{"formula": "tetragonal KAgSe", "sg": "P4/nmm", "case": "(100) surface, slab thickness = 17.8 Å", "xc": "HSE06", "surface energy σ [J/m^2]": 0.33}
{"formula": "CdSnP2 chalcopyrite", "case": "substitutional Pt on the Sn site, sublattice concentration 1/8", "xc": "LDA", "remark": "doubtful: it includes the strain energy of another functional's geometry", "ΔE_sub [eV]": 0.77}
{"formula": "Ag2CuAl4", "sg": "Imm2", "case": "(010) surface, 7.7 Å film", "xc": "HSE06", "calculated energy gap [eV]": 0.00}
{"formula": "rhombohedral BaMnO3", "sg": "R3m", "case": "substitutional S on the O site (site 3 of 3), sublattice concentration 1/18", "xc": "DD-RSH-CAM", "calculated widest gap in the density of states around E_F [eV]": 2.048, "calculated E_gap (HOMO-LUMO) [eV]": 2.048, "cell spin magnetic moment [μB]": 6, "maximum site-projected spin moment [μB]": 3.196}
{"formula": "monoclinic Bi2Ge2O7", "sg": "C2/m", "xc": "PBEsol", "volume [Å³ per atom]": 14.9}
{"formula": "trigonal ZnTiF6", "sg": "P-31c", "case": "substitutional Al on the Ti site, sublattice concentration 1/6", "xc": "HSE06", "calculated widest gap in the density of states around E_F [eV]": 5.825, "calculated E_gap (HOMO-LUMO) [eV]": 0.767, "cell spin magnetic moment [μB]": 1, "maximum site-projected spin moment [μB]": 0.150}
{"formula": "TiSn2S2Se4", "sg": "C2/m", "xc": "PET-OMat-S (machine-learned potential)", "remark": "doubtful: it includes the strain energy of another functional's geometry", "E_form [eV atom⁻¹]": -0.55}
{"formula": "MnAt2", "sg": "C2/m", "xc": "mBEEF", "maximum site-projected spin moment [μB]": 4.496}
{"formula": "linzhiite (FeSi2)", "case": "substitutional Ca on the Fe site, sublattice concentration 1/8", "xc": "r2SCAN", "remark": "doubtful", "length of lattice vector a [Å]": 2.790, "unit-cell edge length c [Å]": 5.170, "average of the 8 shortest interatomic distances from the doping site [Å]": 2.669, "relative change in mean atomic volume [%]": 9.668}
{"formula": "tetragonal WTiO4", "sg": "I-4m2", "xc": "r2SCAN+SOC", "density of states within about 0.4 eV of the Fermi energy [states/eV per atom]": 0.316}
{"formula": "tetragonal W4Rh5Zn", "sg": "P4/mmm", "case": "(110) surface, slab thickness = 5.8 Å", "xc": "HISS", "remark": "doubtful: it includes the strain energy of another functional's geometry", "surface energy σ [J/m^2]": 3.34}
{"formula": "tetragonal TaPd", "sg": "P4/nmm", "case": "substitutional Au on the Pd site, sublattice concentration 1/16", "xc": "optPBE-vdW", "density of states within about 0.4 eV of the Fermi energy [states/eV per atom]": 0.675}
{"formula": "orthorhombic YTiNO2", "sg": "I212121", "xc": "GW (G0W0@HSE06)", "calculated widest gap in the density of states around E_F [eV]": 2.576, "calculated E_gap (HOMO-LUMO) [eV]": 2.576}
{"formula": "monoclinic In6GaSn2", "sg": "C2/m", "case": "(001) surface, slab thickness = 10.1 Å", "xc": "mBEEF", "remark": "doubtful: it includes the strain energy of another functional's geometry", "surface energy σ [J/m^2]": 0.31}
{"formula": "CaPbSn2S4", "sg": "Imma", "xc": "HSE06", "calculated energy gap [eV]": 0.47}
{"formula": "YZn2Ga2", "sg": "Fmmm", "xc": "r2SCAN", "calculated energy gap [eV]": 0.00}